{"formula": "Hg2Cd2SeTe3", "sg": "P3m1", "xc": "MACE-MPA-0 (machine-learned potential)", "elastic constant C44 [GPa]": 10.41, "Poisson's ratio (Hill average)": 0.343, "longitudinal speed of sound in a polycrystal [km/s]": 2.828, "transverse speed of sound in a polycrystal [km/s]": 1.383, "elastic Debye temperature [K]": 140.8}
{"formula": "Tl3MnCl5 (thallium manganese chloride)", "sg": "I4/mcm, no. 140", "xc": "r2SCAN", "elastic constant C44 [GPa]": 11.88, "largest spin moment on one atom [μB]": 4.386, "Poisson's ratio (Hill average)": 0.311, "longitudinal speed of sound in a polycrystal [km/s]": 2.412, "transverse speed of sound in a polycrystal [km/s]": 1.264, "elastic Debye temperature [K]": 137.2}
{"formula": "Sc6In2CN", "sg": "P4/mmm, no. 123", "xc": "SevenNet-0 (machine-learned potential)", "elastic constant C44 [GPa]": 31.99, "Poisson's ratio (Hill average)": 0.308, "longitudinal speed of sound in a polycrystal [km/s]": 5.721, "transverse speed of sound in a polycrystal [km/s]": 3.013, "elastic Debye temperature [K]": 379.6}
{"formula": "ZnAl2GeO6", "sg": "P-3m1, no. 164", "case": "in the unit cell of ZnGa2GeO6", "xc": "SevenNet-l3i5+D3(BJ) (machine-learned potential)", "elastic constant C44 [GPa]": 26.30, "Poisson's ratio (Hill average)": 0.229, "longitudinal speed of sound in a polycrystal [km/s]": 5.438, "transverse speed of sound in a polycrystal [km/s]": 3.225, "elastic Debye temperature [K]": 472.8}
{"formula": "Ca6SO2I6", "sg": "P-31m, no. 162", "xc": "SevenNet-l3i5+D3(BJ) (machine-learned potential)", "elastic constant C44 [GPa]": 6.50, "Poisson's ratio (Hill average)": 0.322}
{"formula": "V5Ru4Ir", "sg": "P4/mmm", "xc": "PET-OMat-S (machine-learned potential)", "elastic constant C44 [GPa]": 87.27, "Poisson's ratio (Hill average)": 0.348, "longitudinal speed of sound in a polycrystal [km/s]": 5.746, "transverse speed of sound in a polycrystal [km/s]": 2.775, "elastic Debye temperature [K]": 387.7}
{"formula": "TiZnMg2 intermetallic", "sg": "P4/mmm, no. 123", "xc": "SevenNet-l3i5 (machine-learned potential)", "elastic constant C44 [GPa]": 40.60, "Poisson's ratio (Hill average)": 0.312, "longitudinal speed of sound in a polycrystal [km/s]": 5.204, "transverse speed of sound in a polycrystal [km/s]": 2.720, "elastic Debye temperature [K]": 343.9}
{"formula": "ordered Ba0.75Sr0.25Mg", "sg": "P4/mmm, no. 123", "xc": "SevenNet-l3i5 (machine-learned potential)", "elastic constant C44 [GPa]": 13.19, "Poisson's ratio (Hill average)": 0.282, "longitudinal speed of sound in a polycrystal [km/s]": 2.950, "transverse speed of sound in a polycrystal [km/s]": 1.625, "elastic Debye temperature [K]": 157.1}